{"formula": "melt-quenched amorphous InGaZnO4 (quench rate 3 K/ps)", "case": "O atom (neighbours Ga at 1.85 Å (which has 4 O), Ga at 1.90 Å (4 O), In at 2.08 Å (5 O); 2.53 Å from the defect) at an O vacancy holding one H (charge +1; as H on metal; the missing O was bonded to 1 In and 2 Ga; nearest metals Ga at 1.5 Å, Ga at 2.0 Å, In at 2.5 Å, In at 3.2 Å and Ga at 3.6 Å)", "xc": "LAK on r2SCAN geometries", "remark": "such values missed their lab check; a learned potential made the glass; includes a lasting rearrangement of the glass", "¹⁷O QCC (C_Q) [MHz]": 5.87, "η (EFG)": 0.81}
{"formula": "amorphous In-Ga-Zn oxide (In:Ga:Zn = 1:2:1)", "case": "O atom (bonded to 2 In and 1 Zn at 1.93 to 2.22 Å), defect-free, quenched sample 4", "xc": "LAK on r2SCAN geometries", "remark": "such values missed their lab check; a learned potential made the glass", "¹⁷O QCC (C_Q) [MHz]": 2.52}
{"formula": "amorphous multicomponent oxide with In, Ga and Zn cations in a mole ratio of 1:1:2", "case": "O atom (bonded to 1 In, 1 Ga and 1 Zn at 1.82 to 2.11 Å), pristine structure from quench run 5", "xc": "LAK on r2SCAN geometries", "remark": "such values missed their lab check; a learned potential made the glass", "¹⁷O QCC (C_Q) [MHz]": 4.10}
{"formula": "amorphous In-Ga-Zn oxide (In:Ga:Zn = 1:3:2)", "case": "O atom (bonded to 2 Ga and 2 Zn; 3.24 Å from the defect) at interstitial H (charge -1; as H on metal; nearest metals Zn at 1.9 Å, In at 1.9 Å, Ga at 2.6 Å, In at 2.8 Å and Zn at 2.8 Å)", "xc": "LAK on r2SCAN geometries", "remark": "such values missed their lab check; a learned potential made the glass; usually not the lowest form at this charge; includes a lasting rearrangement of the glass", "¹⁷O QCC (C_Q) [MHz]": 2.77}